DFT results

r2SCAN gives interstitial C near the interface of nitrided SiO2 on 4H-SiC(11-20) (0.1 Å into the amorphous SiO2 from interface 2, bonded to 1 H + 1 N + 1 Si at charge +2, bonded to 1 O + 2 Si at charge -2) (remark: one site in one model; one charge is only metastable; includes a wider rearrangement of the stack; its rebonding leaves an atom further out short of a bond; the defect moves or rebonds away from this site; the same calculation in HSE06 missed its lab check) a (0/-1) charge transition level above the VBM of 4H-SiC of 3.40 eV.